Q: What does HSE06 give for the point defect Sc$_{\mathrm{In}}^{×}$ (site 3 of 4) in GaIn$_{4}$N$_{6}$Sc [Cm, monoclinic] (simulation box of 36 atoms)?
A: The theoretical largest energy gap near the Fermi level is 1.830 eV and the theoretical E$_{gap}$ (HOMO-LUMO) is 1.830 eV.

Q: What does HSE06 give for the (100) surface plane of EuKO$_{3}$Pd [C2/m, monoclinic] (12.6 Å slab)?
A: The magnetic moment per atom is 1.00 Bohr magnetons per atom.